{"compound": "unsupported (112) nanosheet comprising 8 cationic layers of t-HfO₂ (P42/nmc)", "system": "orientation given for a 3.6 × 3.6 × 5.2 Å bulk cell, each surface carrying 1 adsorbed NH₃ per 36 Å²", "method": "r2SCAN+rVV10", "remark": "not checked against measurements; it may have no barrier to the lower form; only metastable", "absolute off-diagonal component of the surface stress tensor, with one axis along the 5.04 Å cell edge [N/m]": 0.76}